DFT results

[DFT-PBEsol] tetragonal Sr₂MgZnF₈ (P4/mmm), m/n superlattice, m = 1, n = 1: formation energy = -3.27 eV per atom
[SevenNet-l3i5 (machine-learned potential)] trigonal MnNiSeTe (P3m1) (remark: doubtful: it relaxed to a cell whose proportions differ from the given one's by over 8%): formation energy = -0.15 eV per atom
[DFT (LDA)] triclinic Hf₂NbWO₈ (P1), m/n superlattice, m = 1, n = 1 (remark: doubtful: it includes the strain energy of another functional's geometry): formation energy = -3.15 eV per atom
[DFT-PBE] monoclinic PdPtGeSi (P2₁), m/n superlattice, m = 2, n = 2: formation energy = -0.53 eV per atom
[rev-vdW-DF2] trigonal Nb₂SSeTe₂ (P3m1): formation energy = -0.72 eV per atom
[PET-MAD-S 1.6+D3(BJ) (machine-learned potential)] monoclinic SiGeTeS₃ (P2), m/n superlattice, m = 2, n = 2: formation energy = -0.49 eV per atom
[LAK] orthorhombic TaNb₃N₄ (Pmm2) (remark: doubtful: it includes the strain energy of another functional's geometry): formation energy = -1.23 eV per atom
[MS2] hexagonal aluminium orthovanadate (P6₃mc) (remark: doubtful: it includes the strain energy of another functional's geometry): formation energy = -2.74 eV per atom
[DFT-PBE] trigonal ScInB₂N₄ (P3m1), m/n superlattice, m = 2, n = 2 (remark: doubtful: it includes the strain energy of another functional's geometry): formation energy = -0.25 eV per atom
[DFT-PBEsol] Sn2STe (R-3m): formation energy = -0.36 eV per atom
[MACE-MPA-0 (machine-learned potential)] HgAlGaS4 (P2), 2 + 2 superlattice: formation energy = -0.69 eV per atom
[MACE-MPA-0+D3(BJ) (machine-learned potential)] monoclinic hafnium(IV) chloride (P2/c): formation energy = -2.07 eV per atom; vs experiment: formation enthalpy = -2.056 eV/atom (298 K)
[PET-MAD-S 1.6 (machine-learned potential)] tetragonal BaFCl (P4/nmm): formation energy = -3.67 eV per atom
[DFT-PBE] tetragonal Y₃Ge₂F (P4̄m2): formation energy = -1.33 eV per atom
[DFT-PBEsol] HfTiWMoSi4 (Pm), 2 + 2 superlattice: formation energy = -0.38 eV per atom
[PET-OMAD-S (machine-learned potential)] orthorhombic SnGeSe₂ (Cmc2₁): formation energy = -0.33 eV per atom